[r2SCAN with HSE06 band edges] magnesium thioindate (MgIn2S4) (Fd-3m), native In interstitial, growth conditions giving the lowest defect formation energy (remark: further charges may be stable): formation energy with Fermi level at valence band top (charge +3) = -2.98 eV, formation energy with Fermi level at valence band top (charge +2) = -1.56 eV, formation energy with Fermi level at valence band top (charge +1) = 0.01 eV, formation energy with Fermi level at valence band top (charge 0) = 2.72 eV